Computed values

Compound, System, Method, Result
gaseous CF3SO3H, name: trifluoromethanesulfonic acid, ωB97X-D3(BJ), Hirshfeld charge per F atom -0.06 e; Hirshfeld charge q(C) 0.20 e; Hirshfeld charge q(S) 0.51 e; stockholder (Hirshfeld) charge on the OH group 0.04 e; Hirshfeld charge on each O atom that bears no H -0.27 e
gaseous C2F6, name: hexafluoroethane, ωB97X-D3(BJ), Hirshfeld charge per F atom -0.06 e; Hirshfeld charge per C atom 0.19 e
gaseous 2-C4F6⁻, "doublet, anion of: hexafluoro-2-butyne", ωB97X-D3(BJ), Hirshfeld charge per F atom -0.13 e; minimum Hirshfeld charge on a single C atom -0.29 e; most positive stockholder (Hirshfeld) charge of any C atom 0.17 e; Hirshfeld ρ_s per F atom 0.00; minimum C atomic spin population (Hirshfeld) 0.08; maximum Hirshfeld atomic spin population for C 0.39
gaseous (CF3)2CO⁺, "doublet, cation of: hexafluoroacetone", ωB97X-D3(BJ), Hirshfeld charge per F atom 0.02 e; minimum Hirshfeld charge on a single C atom 0.20 e; most positive stockholder (Hirshfeld) charge of any C atom 0.31 e; Hirshfeld charge q(O) 0.07 e; Hirshfeld ρ_s per F atom 0.04; minimum C atomic spin population (Hirshfeld) 0.07
gaseous N2F4, name: tetrafluorohydrazine, ωB97X-D3(BJ), Hirshfeld charge per F atom -0.03 e; Hirshfeld charge per N atom 0.08 e
gaseous N2F4⁺, "doublet, cation of: tetrafluorohydrazine", ωB97X-D3(BJ), Hirshfeld charge per F atom 0.12 e; Hirshfeld charge per N atom 0.25 e; Hirshfeld ρ_s per F atom 0.09; Hirshfeld ρ_s per N atom 0.32
gaseous (COF)2⁻, "doublet, anion of: oxalyl fluoride", ωB97X-D3(BJ), Hirshfeld charge per F atom -0.16 e; Hirshfeld charge per C atom 0.04 e; Hirshfeld charge per O atom -0.38 e; Hirshfeld ρ_s per F atom 0.03; Hirshfeld ρ_s per C atom 0.23; Hirshfeld ρ_s per O atom 0.24
gaseous CHF2CF2CHF2, "name: 1,1,2,2,3,3-hexafluoropropane", ωB97X-D3(BJ), Hirshfeld charge per F atom -0.08 e; Hirshfeld group charge of each CH 0.18 e; q_Hirshfeld of the C atom not bonded to H 0.09 e
gaseous CF3NO, name: trifluoronitrosomethane, ωB97X-D3(BJ), Hirshfeld charge per F atom -0.07 e; Hirshfeld charge q(C) 0.24 e; Hirshfeld charge q(N) 0.02 e; Hirshfeld charge q(O) -0.06 e
gaseous 2-C5F8, name: octafluoro-2-pentyne, ωB97X-D3(BJ), Hirshfeld charge per F atom -0.07 e; minimum Hirshfeld charge on a single C atom -0.04 e; most positive stockholder (Hirshfeld) charge of any C atom 0.26 e
gaseous C2F2⁺, "doublet, cation of: difluoroacetylene", ωB97X-D3(BJ), Hirshfeld charge per F atom 0.18 e; Hirshfeld charge per C atom 0.32 e; Hirshfeld ρ_s per F atom 0.12; Hirshfeld ρ_s per C atom 0.38
gaseous N2F2⁺, "doublet, cation of: difluorodiazene", ωB97X-D3(BJ), Hirshfeld charge per F atom 0.20 e; Hirshfeld charge per N atom 0.30 e; Hirshfeld ρ_s per F atom 0.11; Hirshfeld ρ_s per N atom 0.39